Calculations on Ni3Au in R-3m (+2.25% shear strain between [1-100] and [11-20]) with DFT (PBEsol) yield a net moment of 0.43 μB per atom. Measurements on unstrained Ni0.75Au0.25 (alloy, Fm-3m) find a saturation moment per atom of 0.32 μB (quenched solid solution, from saturation magnetisation extrapolated to 0 K).

Calculations on ZrTa₃Si₈ in Cm with SevenNet-l3i5 (machine-learned potential) yield a volume of 15.5 Å³ per atom.

With MACE-MPA-0 (machine-learned potential), we obtain for TiMoCN in R3m (remark: without LO-TO splitting) a top optical phonon of 543 cm⁻¹.

With LAK, we obtain for AuZn₃ in P6̄m2 (remark: doubtful: it includes the strain energy of another functional's geometry) an energy of formation of -0.01 eV per atom. Experimentally, AuZn3 (Pm-3n) has a formation enthalpy of -93.8 kJ/mol (298 K).

With PBE+D3(BJ), we obtain for rhombohedral Sb2Se3 in R-3m an elastic constant C44 of 30.87 GPa.

Calculations on PbAl₂S₄ in Cccm (under biaxial strain of +2% in the (001) plane) with DFT (PBE) yield a calculated band gap of 2.63 eV.

Calculations on Ga₅AlN₆ in P3m1 ((0001)-plane biaxial strain: +2.4%, cell clamped out of plane) with PET-OMAD-S (machine-learned potential) yield an energy relative to the unstrained cell of 17.79 meV/atom and a mean in-plane stress, positive in tension of 9.923 GPa.

Calculations on WTaTe₄ in P3̄m1 with rVV10 yield a density of 8.824 g/cm³, a mean distance to the nearest neighbour of 2.802 Å, a lattice constant a of 3.664 Å, a lattice constant c of 28.34 Å and a mean distance from the Te site to its 3 nearest neighbours of 2.802 Å.

With SevenNet-0 (machine-learned potential), we obtain for ordered Cd₀.₂₅Zn₀.₇₅S₀.₇₅Se₀.₂₅ in R3m an energy of formation of -0.73 eV per atom.

With DFT (PBEsol), we obtain for ordered Sr₀.₅Ca₀.₅F₂ in R3̄m (under biaxial strain of -1.5% in the (0001) plane) (remark: without LO-TO splitting) a top optical phonon of 325 cm⁻¹.

Calculations on BaAl₂B₂O₇ in R32 with DFT-LDA yield a mean electron mass of 0.54 electron masses.

With DFT-LDA, we obtain for SnCdS₂ in Cm (remark: doubtful: the gap is so narrow that the bands may be crossed or inverted) a calculated band gap of 0.09 eV.

Calculations on ordered In₀.₇₅Al₀.₂₅N in Pm (-1% [100] uniaxial strain) with r2SCAN meta-GGA yield a hole mass (harmonic mean over directions) of 0.297 m_e, an energy relative to the unstrained cell of 1.036 meV/atom and a uniaxial stress, positive in tension of -2.176 GPa.

With PBE+U, we obtain for Ag₄MnAuO₅ in Cmcm a calculated gap between filled and empty bands at the mesh's k-points, which can be wider than the band gap (0 if under 0.1 eV) of 0.33 eV.

With HSE06@PBE, we obtain for Si2CO6 in C2 (+2.4% uniaxial strain along [010], other dimensions held) a calculated band gap of 8.28 eV.

With DFT (PBEsol), we obtain for a sheet of Zr2P2ClBr (remark: doubtful: the gap is so narrow that the bands may be crossed or inverted) a calculated smallest direct gap of 0.808 eV.